We ran PET-OMat-S (machine-learned potential) on Ti2Mn8AlGa (P-4m2) and found that its ΔE_mix vs. F-43m TiMn4Al and F-43m TiMn4Ga is -0.643 meV/atom.
When Ti4Mn16AlGa3 (P-43m) is calculated with DFT-r2SCAN (remark: doubtful: the cell and its end members may not have kept one structure), the ΔE_mix vs. F-43m TiMn4Al and F-43m TiMn4Ga is -47.35 meV/atom.